| Formula | Case | Functional | Remark | Result |
|---|---|---|---|---|
| monoclinic ZrO$_{2}$ (P21/c) missing 3.12% of its O atoms, with the resulting vacancies uncompensated | clamped to the polar phase's (111) plane at 0% biaxial strain, in its own lowest orientation, Zr32O62 cell | DFT-r2SCAN | not checked against measurements; the monoclinic phase is strongly distorted | average low-frequency dielectric constant at constant strain 28.2; ε$_{r}$,⊥ (static, clamped), long axis ~55° and twofold axis ~55° to the film's normal, normal within its acute angle 23.2; mean optical dielectric constant 5.40; smallest principal component of the clamped static dielectric tensor 17.6; intermediate principal component of the static permittivity tensor (clamped) 25.5; highest principal static relative permittivity at constant strain 41.4 |
| rutile-type TiO$_{2}$ with 2 substitutional W and 1 vacancy, both on the Ti sublattice, per 8 formula units | lowest arrangement found, stress-free, space group C2/m, the ideal rutile cell's axes a ≤ b, single domain at 0 K and fixed strain | DFT (LDA) | the same calculation in r2SCAN+rVV10 missed its lab check; undoped rutile TiO2 comes out much too soft | mean zero-frequency dielectric permittivity ε(0) 76.6; static dielectric tensor component ε$_{aa}$ 93.0; static κ along the b axis 93.0; static k value in the c direction 43.9 |
| monoclinic Hf$_{0.5}$Zr$_{0.5}$O$_{2}$ (P21/c) missing 1.56% of its O atoms, with the resulting vacancies uncompensated | stress-free, one quasi-random Hf16Zr16O63 cell | DFT (LDA) | not checked against measurements | average low-frequency dielectric constant at constant strain 18.5; mean optical dielectric constant 5.35; smallest principal component of the clamped static dielectric tensor 15.0; intermediate principal component of the static permittivity tensor (clamped) 19.3; highest principal static relative permittivity at constant strain 21.4 |
| polar orthorhombic (Pca21) Hf0.5Zr0.5O2 with Si on 6.25% of the cation sites and uncompensated vacancies on 1.56% of the O sites | stress-free, one quasi-random Hf15Zr15Si2O63 cell | DFT-PBEsol | not checked against measurements | average low-frequency dielectric constant at constant strain 27.2; mean optical dielectric constant 5.30; static dielectric tensor component ε$_{11}$ at fixed strain, with 1 along the long axis a 20.2; static relative permittivity ε$_{r}$ along the b axis at constant strain 29.1; static dielectric constant parallel to the polarization axis c at constant strain 32.4 |
| tetragonal P42/nmc HfO$_{2}$ co-doped with Nb on 12.5% of cation sites and N on 6.25% of anion sites | stress-free, one quasi-random Hf28Nb4O60N4 cell | r2SCAN+rVV10 | this method missed its lab check; the tetragonal cell is distorted, and is tetragonal only on average | average low-frequency dielectric constant at constant strain 48.5; smallest principal component of the clamped static dielectric tensor 18.3; intermediate principal component of the static permittivity tensor (clamped) 61.9; highest principal static relative permittivity at constant strain 65.3 |
| P21/c monoclinic phase of Hf$_{0.5}$Zr$_{0.5}$O$_{2}$ with Sn dopants occupying 6.25% of cation sites | clamped to the polar phase's (001) plane at 0% biaxial strain, in its own lowest orientation, one quasi-random Hf15Zr15Sn2O64 cell | DFT-r2SCAN | not checked against measurements | average low-frequency dielectric constant at constant strain 18.8; static permittivity normal to the film at fixed strain, with its long axis along the film's normal and its twofold axis in the film's plane 15.8; mean optical dielectric constant 4.72; smallest principal component of the clamped static dielectric tensor 15.4; intermediate principal component of the static permittivity tensor (clamped) 20.3; highest principal static relative permittivity at constant strain 20.7 |
| gadolinium-doped ZrO$_{2}$, monoclinic P21/c polymorph, 12.5% cation-site substitution, 3.12% of O sites vacant as compensation | clamped to the polar phase's (001) plane at 0% biaxial strain, in its own lowest orientation, one quasi-random Zr28Gd4O62 cell | DFT (LDA) | not checked against measurements | average low-frequency dielectric constant at constant strain 19.1; static permittivity normal to the film at fixed strain, with its long axis along the film's normal and its twofold axis in the film's plane 16.4; mean optical dielectric constant 5.16; smallest principal component of the clamped static dielectric tensor 16.3; intermediate principal component of the static permittivity tensor (clamped) 19.9; highest principal static relative permittivity at constant strain 21.0 |
| Zn-doped polar orthorhombic Hf$_{0.5}$Zr$_{0.5}$O$_{2}$ (Pca2₁) with Zn on 3.12% of cation sites and charge-compensating vacancies on 1.56% of O sites | (001) film at -2% biaxial strain, one quasi-random Zr16Hf15ZnO63 cell | DFT (LDA) | not checked against measurements | average low-frequency dielectric constant at constant strain 22.5; low-frequency dielectric constant along the growth direction at constant strain 25.5; mean optical dielectric constant 5.31; static dielectric tensor component ε$_{11}$ at fixed strain, with 1 along the long axis a 19.1; static relative permittivity ε$_{r}$ along the b axis at constant strain 23.0; static dielectric constant parallel to the polarization axis c at constant strain 25.5 |